Task: estimate the transition-state theory on rev-vdW-DF2//r²SCAN+rVV10 result for the reaction CoCp(CO)2 → Co(CO)2* + C5H5* (CoCp(CO)2 = dicarbonyl(cyclopentadienyl)cobalt) on amorphous HfO$_{2}$ film surface with an areal OH density of 6.7/nm² (10 Pa gas pressure, 1.19 nm² cell) (remark: this method missed its lab check on sticking probabilities; a lower path may exist; one patch of a glass that a learned potential made; the product can fall back, so it assumes a further step that takes 1 s; the saddle may be that of another motion; with estimated vibrations).
Answer: log10(net TOF / s⁻¹) at 150 °C, without competing reactions -23.0, log10(net TOF / s⁻¹) at 250 °C, without competing reactions -21.3, log10(net TOF / s⁻¹) at 350 °C, without competing reactions -20.1 and log10(net TOF / s⁻¹) at 450 °C, without competing reactions -19.2